Calculated properties

Within r2SCAN+rVV10, a neutral vacancy on the S sublattice in C2H5KN3O4PS (space group P-1) (sulfur chemical potential at its upper limit) is found to have a defect formation energy of 1.6 eV. Within DFT (r2SCAN), a neutral vacancy on the O sublattice in dicalcium ruthenate (space group P21/c) (4e site (0.04, 0.7, 0.82), under O-rich conditions) is found to have a defect formation energy of 3.8 eV. A neutral Ru vacancy in C15 LaRu2 (space group Fd-3m) (Ru-rich) was studied in DFT (r2SCAN), where its defect formation energy equals 0.8 eV. Within r2SCAN+rVV10, a neutral vacancy on the Pt sublattice in 1T-platinum diselenide (space group P-3m1) (platinum chemical potential at its upper limit) is found to have a defect formation energy of 3.4 eV. Within DFT (r2SCAN), a neutral vacancy on the Pb sublattice in LiPbP3O9 (space group P-1) (lead chemical potential at its upper limit) is found to have a defect formation energy of 7.1 eV. A neutral In vacancy in Ba3InRu2O9 (space group P63/mmc) (In-rich) was studied in DFT (r2SCAN), where its defect formation energy equals 3.3 eV. A neutral O vacancy in Lu4Hf3O12 (space group P-1) (site 2i at 0.17 0.43 0.57, O-rich) was studied in DFT (r2SCAN), where its defect formation energy equals 6.8 eV. Within DFT (r2SCAN), a neutral vacancy on the O sublattice in Ruddlesden–Popper bilayer strontium ruthenate (space group Ccce) (16i site at (0.21, 0.15, 0.04), O-rich conditions) is found to have a defect formation energy of 3.8 eV. Within DFT (r2SCAN), a neutral vacancy on the Pd sublattice in Y2Pd2Cu15 (space group R-3m) (palladium chemical potential at its upper limit) is found to have a defect formation energy of 1.4 eV. A neutral vacancy on the Zr sublattice in Zr5Sn3P (space group P63/mcm) (4d site at (1/3, 2/3, 0), Zr-rich limit) was studied in DFT (r2SCAN), where its defect formation energy equals 2.6 eV. Within DFT (r2SCAN), a neutral O vacancy in Zn3V2O8 (space group Cmce) (site 8f at 0 0.25 0.23, O-rich) is found to have a defect formation energy of 5.0 eV. Within DFT (r2SCAN), a neutral Zr vacancy in Zr6CoGa2 (space group P-62m) (site 3f at 0.4 0 0, Zr-rich) is found to have a defect formation energy of 3.0 eV. Within DFT (r2SCAN), a neutral vacancy on the F sublattice in Ba3B6O11F2 (space group P21) (2a site (0.37, 0.93, 0.39), F-rich conditions) is found to have a defect formation energy of 6.6 eV. A neutral Ir vacancy in Ir3Sn7 (space group Im-3m) (Ir-rich) was studied in DFT (r2SCAN), where its defect formation energy equals 2.6 eV. A neutral vacancy on the Te sublattice in Hf3Te2 (space group I4/mmm) (tellurium chemical potential at its upper limit) was studied in r2SCAN+rVV10, where its defect formation energy equals 3.3 eV. A neutral vacancy on the Au sublattice in Nb3Au2 (space group I4/mmm) (gold chemical potential at its upper limit) was studied in DFT (r2SCAN), where its defect formation energy equals 1.8 eV. A neutral vacancy on the Fe sublattice in Fe7Al12 (space group P-1) (2i site at (0.25, 0.52, 0.59), Fe-rich conditions) was studied in DFT (r2SCAN), where its defect formation energy equals 1.1 eV. Within r2SCAN+rVV10, a neutral vacancy on the Mn sublattice in C4H20MnN4Te2 (space group C2/c) (manganese chemical potential at its upper limit) is found to have a defect formation energy of 3.1 eV. Within DFT (r2SCAN), a neutral Pd vacancy in YMgPd (space group P-62m) (site 1a at 0 0 0, Pd-rich) is found to have a defect formation energy of 2.2 eV. Within DFT (r2SCAN), a neutral vacancy on the Co sublattice in B2 cobalt aluminide (space group Pm-3m) (cobalt chemical potential at its upper limit) is found to have a defect formation energy of 1.4 eV. A neutral I vacancy in Li6PS5I (space group Cc) (I-rich) was studied in DFT (r2SCAN), where its defect formation energy equals 2.7 eV. A neutral Se vacancy in BiRhSe (space group P213) (Se-rich) was studied in DFT (r2SCAN), where its defect formation energy equals 3.1 eV. Within DFT (r2SCAN), a neutral vacancy on the Cu sublattice in enargite-type copper selenophosphate (Wyck. 4b, frac. coords. 0.25 0.32 0.49, Cu-rich environment) is found to have a defect formation energy of 0.0 eV. A neutral O vacancy in FeAsO4 (space group P-1) (site 2i at 0.26 0.29 0.48, O-rich) was studied in r2SCAN+U, where its defect formation energy equals 2.5 eV.